First-principles data

LAK on r2SCAN geometries gives a Zn atom (bonded to 4 O; 3.69 Å from the defect) at an O vacancy holding one H (charge -1; as H on metal; the missing O was bonded to 2 In and 2 Zn; nearest metals Zn at 1.8 Å, Zn at 1.9 Å, In at 2.1 Å, In at 2.6 Å and Zn at 3.7 Å) in amorphous In-Ga-Zn-O (In:Ga:Zn = 3:1:1) (remark: such values missed their lab check; a learned potential made the glass; it may ionize in a larger cell; metals trap two of the electrons, and in HSE06 such forms are almost never as stable as charge +1) a C_Q (e²qQ/h) of ⁶⁷Zn of -28.8 MHz.